With HSE06 hybrid DFT, we obtain for NaLaSe2 in R-3m a computed band gap of 2.89 eV.